Al2BaGeO6 (space group R-3, No. 148) | GGA-PBEsol (remark: doubtful: two programs disagree under PBEsol) | hole mass (harmonic mean over directions): 1.879 m_e